Calculated properties

r2SCAN gives La2Ir4SnSb3 in P-4m2 a states at the Fermi level per eV per atom of its element (La 5d) of 0.76, a states at the Fermi level per eV per atom of its element (La 4f) of 0.12, a states at the Fermi level per eV per atom of its element (Ir 5d) of 0.65, a states at the Fermi level per eV per atom of its element (Sn 5s) of 0.062, a states at the Fermi level per eV per atom of its element (Sn 5p) of 0.32 and a states at the Fermi level per eV per atom of its element (Sb 5s) of 0.037.